First-principles data

| formula | space group | case | functional | remark | substitution energy [eV] |
|---|---|---|---|---|---|
| hexagonal Bi3Sr5 | P63/mcm | point defect Ca_Sr (3-fold site), site fraction 1/20 | HSE | - | 0.16 |
| monoclinic AlGa2Ge5Ti4 | C2 | point defect Zr_Ti (12-fold site), site fraction 1/16 | HSE | - | -0.61 |
| orthorhombic NTeTi3 | Cmcm | point defect Bi_Ti (site 2 of 2), site fraction 1/18 | MS0 | doubtful: it includes the strain energy of another functional's geometry | 3.93 |
| monoclinic Al5As3InN3 | Cm | point defect Ge_As (site 2 of 3), site fraction 1/9 | r²SCAN | - | 1.86 |
| hexagonal Ga3Hf3Ta2 | P63/mcm | point defect Ge_Ga, site fraction 1/12 | GGA-PBEsol | - | -0.79 |
| orthorhombic InN3Sc2 | Pmmm | point defect Al_In, site fraction 1/4 | optB86b-vdW | doubtful: it includes the strain energy of another functional's geometry | -2.76 |
| monoclinic Cu2SnTe3 | Cm | point defect S_Te (next to 3 Cu and 1 Sn), site fraction 1/15 | LDA | doubtful: it includes the strain energy of another functional's geometry | -0.72 |
| rhombohedral AlCTi3 | R-3m | point defect Se_C, site fraction 1/7 | r2SCAN+D3(BJ) | - | 3.27 |
| BaTiO3 | Amm2 | Lu substituting for Ba, 1 in 8 | GGA-PBEsol | - | 0.34 |
| tetragonal Re4Si2Y | P42/mnm | point defect Ga_Si, site fraction 1/8 | r²SCAN | - | 1.15 |
| tetragonal CdHg3Se4 | I-42m | point defect Bi_Se, site fraction 1/16 | PET-OMat-S (machine-learned potential) | - | 1.49 |
| rhombohedral Al2GaN5Sc2 | R3m | point defect Cd_Al (site 2 of 2), site fraction 1/8 | r²SCAN | - | 6.00 |